| Compound | Symmetry | Functional | Result |
|---|---|---|---|
| lithium chromium fluoride (Li2CrF6) | P21/c | r²SCAN+U | root-mean-square displacement of Li along one axis at 0 K 0.090 angstrom; root-mean-square displacement of Cr along one axis at 0 K 0.039 angstrom; root-mean-square displacement of F along one axis at 0 K 0.063 angstrom |
| yttrium tungsten oxide (Y2W2O7) | C2/m | r²SCAN+U | root-mean-square displacement of Y along one axis at 0 K 0.037 angstrom; root-mean-square displacement of W along one axis at 0 K 0.026 angstrom; root-mean-square displacement of O along one axis at 0 K 0.054 angstrom |
| NiNb2O6 | Pbcn | r²SCAN+U | root-mean-square displacement of Ni along one axis at 0 K 0.039 angstrom; root-mean-square displacement of Nb along one axis at 0 K 0.032 angstrom; root-mean-square displacement of O along one axis at 0 K 0.054 angstrom |
| copper aluminum chromium telluride (CuAlCr4Te8) | F-43m | r²SCAN+rVV10 | root-mean-square displacement of Cu along one axis at 0 K 0.050 angstrom; root-mean-square displacement of Al along one axis at 0 K 0.052 angstrom; root-mean-square displacement of Cr along one axis at 0 K 0.044 angstrom; root-mean-square displacement of Te along one axis at 0 K 0.037 angstrom |
| Sr2AuBi intermetallic | Fm-3m | r²SCAN+rVV10 | root-mean-square displacement of Sr along one axis at 0 K 0.047 angstrom; root-mean-square displacement of Au along one axis at 0 K 0.051 angstrom; root-mean-square displacement of Bi along one axis at 0 K 0.037 angstrom |
| shandite-type Ni3Sn2S2 | R-3m | r2SCAN | root-mean-square displacement of Ni along one axis at 0 K 0.048 angstrom; root-mean-square displacement of Sn along one axis at 0 K 0.041 angstrom; root-mean-square displacement of S along one axis at 0 K 0.048 angstrom |
| Eu2H3Cl | P-3m1 | r2SCAN | root-mean-square displacement of Eu along one axis at 0 K 0.038 angstrom; root-mean-square displacement of H along one axis at 0 K 0.146 angstrom; root-mean-square displacement of Cl along one axis at 0 K 0.059 angstrom |
| strontium scandium sulfide (SrSc2S4) | Pnma | r2SCAN | root-mean-square displacement of Sr along one axis at 0 K 0.043 angstrom; root-mean-square displacement of Sc along one axis at 0 K 0.047 angstrom; root-mean-square displacement of S along one axis at 0 K 0.051 angstrom |
| K2Fe(SO4)2·2H2O | P-1 | r²SCAN+U | root-mean-square displacement of K along one axis at 0 K 0.064 angstrom; root-mean-square displacement of Fe along one axis at 0 K 0.047 angstrom; root-mean-square displacement of H along one axis at 0 K 0.145 angstrom; root-mean-square displacement of S along one axis at 0 K 0.046 angstrom; root-mean-square displacement of O along one axis at 0 K 0.068 angstrom |
| CrN (chromium(III) nitride) | Cmcm | r2SCAN | root-mean-square displacement of Cr along one axis at 0 K 0.035 angstrom; root-mean-square displacement of N along one axis at 0 K 0.048 angstrom |
| MnAl2TiO6 | R3 | r²SCAN+U | root-mean-square displacement of Mn along one axis at 0 K 0.042 angstrom; root-mean-square displacement of Al along one axis at 0 K 0.043 angstrom; root-mean-square displacement of Ti along one axis at 0 K 0.037 angstrom; root-mean-square displacement of O along one axis at 0 K 0.051 angstrom |
| Ni3PdSi4 | P21/m | r2SCAN | root-mean-square displacement of Ni along one axis at 0 K 0.040 angstrom; root-mean-square displacement of Pd along one axis at 0 K 0.034 angstrom; root-mean-square displacement of Si along one axis at 0 K 0.048 angstrom |
| ScHf4N5 | I4/m | r2SCAN | root-mean-square displacement of Sc along one axis at 0 K 0.038 angstrom; root-mean-square displacement of Hf along one axis at 0 K 0.027 angstrom; root-mean-square displacement of N along one axis at 0 K 0.050 angstrom |
| magnesium cadmium oxide (Mg2CdO3) | P-3m1 | r2SCAN | root-mean-square displacement of Mg along one axis at 0 K 0.049 angstrom; root-mean-square displacement of Cd along one axis at 0 K 0.035 angstrom; root-mean-square displacement of O along one axis at 0 K 0.054 angstrom |
| BiOF | Pnma | r²SCAN+rVV10 | root-mean-square displacement of Bi along one axis at 0 K 0.031 angstrom; root-mean-square displacement of O along one axis at 0 K 0.057 angstrom; root-mean-square displacement of F along one axis at 0 K 0.073 angstrom |
| MnCoIrSi | F-43m | r2SCAN | root-mean-square displacement of Mn along one axis at 0 K 0.037 angstrom; root-mean-square displacement of Co along one axis at 0 K 0.039 angstrom; root-mean-square displacement of Ir along one axis at 0 K 0.028 angstrom; root-mean-square displacement of Si along one axis at 0 K 0.047 angstrom |
| NiPt3 | P4/mmm | r2SCAN | root-mean-square displacement of Ni along one axis at 0 K 0.040 angstrom; root-mean-square displacement of Pt along one axis at 0 K 0.029 angstrom |
| hausmannite (manganomanganic oxide) | - | r²SCAN+U | root-mean-square displacement of Mn along one axis at 0 K 0.041 angstrom; root-mean-square displacement of O along one axis at 0 K 0.055 angstrom |
| I-copper tungsten selenide | - | r²SCAN+rVV10 | root-mean-square displacement of Cu along one axis at 0 K 0.049 angstrom; root-mean-square displacement of W along one axis at 0 K 0.031 angstrom; root-mean-square displacement of Se along one axis at 0 K 0.045 angstrom |
| CoZnSr2O2Se2 | P3m1 | r2SCAN | root-mean-square displacement of Sr along one axis at 0 K 0.043 angstrom; root-mean-square displacement of Zn along one axis at 0 K 0.048 angstrom; root-mean-square displacement of Co along one axis at 0 K 0.046 angstrom; root-mean-square displacement of O along one axis at 0 K 0.059 angstrom; root-mean-square displacement of Se along one axis at 0 K 0.043 angstrom |
| ZnAg2SiO4 | I-4 | r2SCAN | root-mean-square displacement of Ag along one axis at 0 K 0.053 angstrom; root-mean-square displacement of Zn along one axis at 0 K 0.045 angstrom; root-mean-square displacement of Si along one axis at 0 K 0.044 angstrom; root-mean-square displacement of O along one axis at 0 K 0.060 angstrom |
| V3O5 (trivanadium pentoxide) | P-1 | r²SCAN+U | root-mean-square displacement of V along one axis at 0 K 0.037 angstrom; root-mean-square displacement of O along one axis at 0 K 0.053 angstrom |
| Bi6O8S | R-3 | r2SCAN | root-mean-square displacement of Bi along one axis at 0 K 0.035 angstrom; root-mean-square displacement of O along one axis at 0 K 0.066 angstrom; root-mean-square displacement of S along one axis at 0 K 0.064 angstrom |
| CrPSe3S | C2/m | r²SCAN+rVV10 | root-mean-square displacement of Cr along one axis at 0 K 0.044 angstrom; root-mean-square displacement of P along one axis at 0 K 0.047 angstrom; root-mean-square displacement of Se along one axis at 0 K 0.046 angstrom; root-mean-square displacement of S along one axis at 0 K 0.051 angstrom |
| Ba3Rh2HfO9 | P-3m1 | r2SCAN | root-mean-square displacement of Ba along one axis at 0 K 0.034 angstrom; root-mean-square displacement of Rh along one axis at 0 K 0.028 angstrom; root-mean-square displacement of Hf along one axis at 0 K 0.027 angstrom; root-mean-square displacement of O along one axis at 0 K 0.061 angstrom |
| rubidium potassium manganese fluoride (RbK2Mn2F7) | I4/mmm | r²SCAN+U | root-mean-square displacement of Rb along one axis at 0 K 0.049 angstrom; root-mean-square displacement of K along one axis at 0 K 0.066 angstrom; root-mean-square displacement of Mn along one axis at 0 K 0.043 angstrom; root-mean-square displacement of F along one axis at 0 K 0.076 angstrom |
| ZrSe2 | R-3m | r²SCAN+rVV10 | root-mean-square displacement of Zr along one axis at 0 K 0.043 angstrom; root-mean-square displacement of Se along one axis at 0 K 0.043 angstrom |
| chromium hafnium selenide (CrHf3Se8) | R-3m | r²SCAN+rVV10 | root-mean-square displacement of Cr along one axis at 0 K 0.046 angstrom; root-mean-square displacement of Hf along one axis at 0 K 0.036 angstrom; root-mean-square displacement of Se along one axis at 0 K 0.042 angstrom |
| KHo2CuSe4 | Cmcm | r²SCAN+rVV10 | root-mean-square displacement of K along one axis at 0 K 0.062 angstrom; root-mean-square displacement of Ho along one axis at 0 K 0.035 angstrom; root-mean-square displacement of Cu along one axis at 0 K 0.051 angstrom; root-mean-square displacement of Se along one axis at 0 K 0.043 angstrom |
| Cs2Li2TiO4 | P-1 | r2SCAN | root-mean-square displacement of Cs along one axis at 0 K 0.047 angstrom; root-mean-square displacement of Li along one axis at 0 K 0.083 angstrom; root-mean-square displacement of Ti along one axis at 0 K 0.042 angstrom; root-mean-square displacement of O along one axis at 0 K 0.066 angstrom |
| BaS3 (barium trisulfide) | P-421m | r²SCAN+rVV10 | root-mean-square displacement of Ba along one axis at 0 K 0.041 angstrom; root-mean-square displacement of S along one axis at 0 K 0.056 angstrom |
| half-Heusler ZrCoSb | F-43m | r2SCAN | root-mean-square displacement of Zr along one axis at 0 K 0.034 angstrom; root-mean-square displacement of Co along one axis at 0 K 0.038 angstrom; root-mean-square displacement of Sb along one axis at 0 K 0.032 angstrom |